Calculated properties

When the band of the O-H stretch of weakly hydrogen-bonded OH bonded to Si (one mode per cell) at the reacting site before the step Ta-O-H* + HfCl4 → Ta-O-HfCl3* + HCl (earlier: TaCl5 binds at O-H and loses Cl as HCl, then H2O replaces the grafted group's Cl with OH, releasing HCl (four times)) on alpha-cristobalite SiO<sub>2</sub> (101) surface carrying 4.9 × 10¹⁴ single silanols/cm² (1.6 nm² cell) is calculated with r2SCAN+rVV10 (remark: not checked against measurements), the infrared intensity per cell for polarization perpendicular to the surface is 16 km/mol.

When the band of the O-H stretch of weakly hydrogen-bonded OH bonded to two Hf (the lower in wavenumber of 2 such; one mode per cell) at the reacting site before the step O-H* + O-HfCl3* → (O)2HfCl2* + HCl (earlier: HfCl4 binds at O-H and loses Cl as HCl) on a-HfO<sub>2</sub> terminated by OH at an areal density of 6.7 nm⁻² (1.2 nm² cell) is calculated with GGA-PBEsol (remark: not checked against measurements; one small patch, and a learned potential made the glass), the infrared intensity per cell for polarization perpendicular to the surface is 110 km/mol.

We ran rev-vdW-DF2 on the band of the bend of CH bonded to two C, Ir and Pt (mixed with the C-C stretch of CH bonded to two C, Ir and Pt; C-C stretch of C bonded to three C and Pt; the highest in wavenumber of 5 such; one mode per cell) at the reacting site after the step Pt(MeCp)Me3 → C9H15Pt* + H* (Pt(MeCp)Me3 dissociates at a C-H bond of the ring's methyl) on clean Ir(111) (1.0 nm² cell) (remark: not checked against measurements; the product may have lower forms) and found that its infrared intensity per cell for polarization perpendicular to the surface is 0.0 km/mol.

We ran rev-vdW-DF2 on the band of the rock of NH2 bonded to Si (2 modes per cell) at the reacting site after the step N-H* + SiMe3(NMe2) → N-SiMe3* + HNMe2 on fully passivated Si(100)-2×1 with one NH<sub>2</sub> on each dimer atom along one side of the row and one H on each along the other (1.2 nm² cell) (remark: not checked against measurements; the product may have lower forms) and found that its infrared intensity per cell for polarization perpendicular to the surface is 0.6 km/mol.

When the band of the antisymmetric deformation of CH3 bonded to N (the lower in wavenumber of 2 such; 2 modes per cell) at the reacting site after the step SiMe3(NMe2) → SiMe3* + NMe2* on clean W(110) (1.1 nm² cell) is calculated with r2SCAN+rVV10 (remark: not checked against measurements; the product may have lower forms), the infrared intensity per cell for polarization perpendicular to the surface is 0.0 km/mol.

When the band of the skeletal bend at Ge bonded to three Ge and N (mixed with the motion of the slab's own bonds; skeletal bend at N bonded to two C and Ge; one mode per cell) at the reacting site after the step Hf(NMe2)4 → Hf(NMe2)3* + NMe2* on clean p(2×2)-reconstructed Ge(100) surface with asymmetric dimers (1.3 nm² cell) is calculated with rev-vdW-DF2 (remark: not checked against measurements; the product may have lower forms), the infrared intensity per cell for polarization perpendicular to the surface is 0.0 km/mol.

We ran rev-vdW-DF2 on the band of the antisymmetric Hf-N stretch of NH2 bonded to Hf (mixed with the torsion of NH2 bonded to Al; wag of NH2 bonded to Al; one mode per cell) at the reacting site after the step N-H* + N-Hf(NH2)3* → (N)2Hf(NH2)2* + NH3 (earlier: HfCl4 binds at N-H and loses Cl as HCl, then NH3 replaces the grafted group's Cl with NH2, releasing HCl (three times)) on AlN(10-10) with NH<sub>2</sub> and H coadsorbed one per site on all first-layer Al and N atoms respectively (0.9 nm² cell) (remark: not checked against measurements; the product may have lower forms) and found that its infrared intensity per cell for polarization perpendicular to the surface is 0.4 km/mol.

When the band of the O-H stretch of OH bonded to Ga (one mode per cell) at the reacting site after the step O-H* + O-AlCl2* → (O)2AlCl* + HCl (earlier: AlCl3 monomer binds at O-H and loses Cl as HCl) on amorphous InGaZnO4 with 6.9 OH per nm² (1.2 nm² cell) is calculated with r2SCAN+rVV10 (remark: not checked against measurements; one small patch, and a learned potential made the glass; other bonds also changed, which the equation doesn't show; the product may have lower forms), the infrared intensity per cell for polarization perpendicular to the surface is 9.8 km/mol.

We ran r2SCAN+rVV10 on the band of the bend of CH bonded to two C (the 5th highest in wavenumber of 9 such; 2 modes per cell) at the reacting site after the step O-H* + SiPh(OMe)3 → O-SiPh(OMe)2* + MeOH on hydroxylated α-Al<sub>2</sub>O<sub>3</sub>(0001) surface with 15.3 bridging OH groups per nm² (1.4 nm² cell) (remark: not checked against measurements; the product may have lower forms) and found that its infrared intensity per cell for polarization perpendicular to the surface is 0.4 km/mol.

We ran GGA-PBEsol on the band of the rock of CH3 bonded to C (mixed with the rock of CH2 bonded to C and N; the lower in wavenumber of 2 such; 2 modes per cell) at the reacting site after the step N-H* + Hf(NEtMe)4 → N-Hf(NEtMe)3* + HNEtMe on β-Si3N4(0001) with 6.0 NH2 and 6.0 NH per nm² (1.5 nm² cell) (remark: not checked against measurements; the product may have lower forms; rough, from few k-points) and found that its integrated IR absorption intensity per cell, summed over both in-plane polarisations is 13 km/mol.

We ran GGA-PBEsol on the band of the O-H stretch of OH bonded to two Zr (one mode per cell) at the reacting site after the step O-H* + MoO2Cl2 → O-MoO2Cl* + HCl on OH-terminated monoclinic ZrO<sub>2</sub>(001) (7.5 bridging OH nm⁻²) (1.1 nm² cell) (remark: not checked against measurements; the product may have lower forms; rough, from few k-points) and found that its integrated IR absorption intensity per cell, summed over both in-plane polarisations is 8.5 km/mol.

When the band of the up-and-down vibration of H bonded to three Mo (mixed with the in-plane vibration of H bonded to three Mo; one mode per cell) at the reacting site after the step AlHMe2 → AlMe2* + H* on bare Mo(110) (1.1 nm² cell) is calculated with r2SCAN+rVV10 (remark: not checked against measurements; the product may have lower forms), the infrared intensity per cell for polarization perpendicular to the surface is 0.2 km/mol.

When the band of the antisymmetric Ti-N stretch of NH bonded to three Ti (mixed with the antisymmetric Ti-N stretch of N bonded to Mo and three Ti; 13 modes per cell) at the reacting site after the step N-H* + MoO2Cl2 → N-MoO2Cl* + HCl on TiN(111), with a full layer of NH in the places of the next N (0.9 nm² cell) is calculated with GGA-PBEsol (remark: not checked against measurements; an idealized termination; the product may have lower forms; less sure, as it couples to atoms that were held), the infrared intensity per cell for polarization perpendicular to the surface is 1.3 km/mol.

When the band of the rock of CH3 bonded to Pt (6 modes per cell) at the reacting site after the step Pt(MeCp)Me3 → C9H15Pt* + H* (Pt(MeCp)Me3 dissociates at a C-H bond of the ring's methyl) on Ru(0001), with a quarter layer of O in hcp hollows (2×2) (1.0 nm² cell) is calculated with GGA-PBEsol (remark: not checked against measurements; the product may have lower forms), the infrared intensity per cell for polarization perpendicular to the surface is 11 km/mol.

We ran rev-vdW-DF2 on the band of the rock of CH3 bonded to Al and Rh (the higher in wavenumber of 2 such; one mode per cell) at the reacting site after the step AlMe3 → AlMe2* + Me* on clean Rh(111) (1.0 nm² cell) (remark: not checked against measurements; the product may have lower forms) and found that its infrared intensity per cell for polarization perpendicular to the surface is 0.0 km/mol.